First-principles data

Crystal  Symmetry  System  experimental value  Method  Result
triclinic Zr7O11N2  P1  -  -  r²SCAN+rVV10  density 6.00 g/cc; formation energy ΔE_cp relative to the most competing phases 33 meV/atom; atomisation energy per atom 7.58 eV/atom
Sr24Hf3GeO32  Pm-3m  -  -  r2SCAN meta-GGA  density 5.19 g/cc; formation energy ΔE_cp relative to the most competing phases 53 meV/atom; atomisation energy per atom 5.68 eV/atom
orthorhombic Sr3AlSb3  Cmce  -  density = 4.58 g/cm³ (orthorhombic, calculated from the unit cell, X-ray diffraction)  r2SCAN meta-GGA  density 4.50 g/cc; formation energy ΔE_cp relative to the most competing phases -31 meV/atom; atomisation energy per atom 3.46 eV/atom
Cu3Ag7  C2/m  no spin  -  r2SCAN meta-GGA  density 10.06 g/cc; atomisation energy per atom 3.08 eV/atom; density of states at the Fermi energy 0.267 per eV per atom
trigonal FeTa2S6  P-31m  -  -  r²SCAN+rVV10  density 5.71 g/cc; formation energy ΔE_cp relative to the most competing phases 57 meV/atom; atomisation energy per atom 5.39 eV/atom; density of states at the Fermi energy 0.39 per eV per atom
orthorhombic GeSCl2  Pnna  -  -  r2SCAN meta-GGA  density 2.38 g/cc; formation energy ΔE_cp relative to the most competing phases 7 meV/atom; atomisation energy per atom 3.16 eV/atom
orthorhombic TaTe3  Cmcm  -  -  r²SCAN+rVV10  density 8.67 g/cc; formation energy ΔE_cp relative to the most competing phases 16 meV/atom; atomisation energy per atom 4.24 eV/atom; density of states at the Fermi energy 0.43 per eV per atom
orthorhombic Cs2PbTe2  Ibam  -  -  r2SCAN meta-GGA  density 4.69 g/cc; formation energy ΔE_cp relative to the most competing phases 5 meV/atom; atomisation energy per atom 2.72 eV/atom
orthorhombic Co3AlSi5  Imm2  -  -  r2SCAN meta-GGA  density 4.94 g/cc; formation energy ΔE_cp relative to the most competing phases 34 meV/atom; atomisation energy per atom 4.95 eV/atom; density of states at the Fermi energy 0.45 per eV per atom
HoRh2Si2  I4/mmm  -  -  r2SCAN meta-GGA  density 8.82 g/cc; formation energy ΔE_cp relative to the most competing phases -101 meV/atom; density of states at the Fermi energy 0.42 per eV per atom
trigonal Sc2Mg2C  P-3m1  -  -  r2SCAN meta-GGA  density 2.48 g/cc; formation energy ΔE_cp relative to the most competing phases 3 meV/atom; atomisation energy per atom 4.18 eV/atom; density of states at the Fermi energy 0.44 per eV per atom
tetragonal Sr24CrHf3O32  P4/mmm  -  -  r2SCAN meta-GGA  density 5.17 g/cc; formation energy ΔE_cp relative to the most competing phases 45 meV/atom; atomisation energy per atom 5.69 eV/atom
K2Y2B2TeO10  P21/c  -  -  r2SCAN meta-GGA  density 4.33 g/cc; formation energy ΔE_cp relative to the most competing phases -3 meV/atom; atomisation energy per atom 5.77 eV/atom
triclinic Cu8NiGa7O16  P1  -  -  r2SCAN meta-GGA  density 5.83 g/cc; formation energy ΔE_cp relative to the most competing phases 168 meV/atom; atomisation energy per atom 4.44 eV/atom
rhombohedral RbLi6TaO6  R-3m  -  -  r2SCAN meta-GGA  density 4.73 g/cc; formation energy ΔE_cp relative to the most competing phases -24 meV/atom; atomisation energy per atom 4.89 eV/atom
orthorhombic PtSi  -  -  density = 12.4 g/cm³ (300 K)  r²SCAN+rVV10  density 12.39 g/cc; atomisation energy per atom 6.15 eV/atom; density of states at the Fermi energy 0.221 per eV per atom